Calculated properties

According to r2SCAN+rVV10, ZnIn2SnN4 (space group Pc) has a calculated density of 6.78 g/cm^3, a formation energy with respect to competing phases of 3 meV per atom and a cohesive energy of 3.85 eV per atom.
According to r2SCAN, the (11-1) face of Mn3Ga7 (space group C2/m) has a workfunction of 4.10 eV.
At the r2SCAN level, Y2MgSe4 spinel shows a calculated density of 4.37 g/cm^3, a formation energy with respect to competing phases of 2 meV per atom and a cohesive energy of 4.85 eV per atom.
At the PBEsol level, Lu4Sc11O21 (space group P-1) shows a calculated density of 6.33 g/cm^3, a formation energy with respect to competing phases of 23 meV per atom and a density of states at the Fermi energy of 0.10 per eV per atom.